[r²SCAN] trigonal In6N5P [P3m1, No. 156], neutral nitrogen monovacancy (site 3 of 5), 36-atom supercell, referenced to the pure elements: E_form = 1.37 eV
[GGA-PBEsol] rock-salt TiN [Fm-3m], (001) surface, 18.9 Å film: average DOS within approximately ±0.2 eV of the Fermi level = 0.392 states/eV per atom
[PET-MAD-S 1.6+D3(BJ) (machine-learned potential)] orthorhombic In2GaAl2Sb5 [Imm2, No. 44]: volume = 30.9 A^3/atom
[LDA] LiI [Fm-3m], (110) surface, 8.4 Å film (remark: doubtful: it includes the strain energy of another functional's geometry): E_surf = 0.28 J/m²
[GGA-PBEsol] orthorhombic ordered Hf0.75Zr0.25O2 [Pmm2, No. 25], neutral hafnium monovacancy (site 1 of 2), calculated in a cell of 24 atoms: calculated E_LUMO − E_HOMO = 0.000 eV
[GGA-PBEsol] monoclinic WMoGe2Si2(100) [C2/m, No. 12], thickness t = 12.0 Å: average DOS within approximately ±0.2 eV of the Fermi level = 0.567 states/eV per atom
[GGA-PBEsol] KSbS2 [C2/c], (001) surface, 11.9 Å film: E_surf = 0.22 J/m²
[GGA-PBEsol] trigonal ZrTa2C3(10-10) [P-3m1, No. 164], thickness t = 8.3 Å: work function Φ = 4.50 eV
[r²SCAN] rhombohedral ordered Si1.5Ge1.5N4 [R-3m, No. 166]: volume = 9.1 A^3/atom
[optB88-vdW] CdI2-type HfS2, nanosheet, 3-layer (remark: doubtful: the cell isn't fully relaxed): calculated direct gap Eg,dir = 1.996 eV
[GGA-PBEsol] tetragonal Fe3CoPtNi [P4mm, No. 99], aluminum-on-iron substitution (next to 4 Co, 4 Fe and 4 Pt), 8.33% Al substitution: average DOS within approximately ±0.4 eV of the Fermi level = 0.948 states/eV per atom, spin polarisation in the vicinity of the Fermi level = -52.72 %, cell spin magnetic moment = 39.41 Bohr magnetons, largest local magnetic moment (spin contribution) = 2.760 Bohr magnetons
[GGA-PBE] rhombohedral Y2O3 [R-3c, No. 167], neutral yttrium monovacancy, calculated in a cell of 30 atoms: average nearest-neighbor outward relaxation at the defect site = 0.309 Å, max. displacement of host atoms = 0.335 Å